DFT results

## CsNO2 (Imm2, orthorhombic), (211) slab
r²SCAN+rVV10 results
surface energy: 0.2 J/m2

## NbSe2Br2 (C2/m, monoclinic)
r²SCAN+rVV10 results
formation energy: -0.9 eV/atom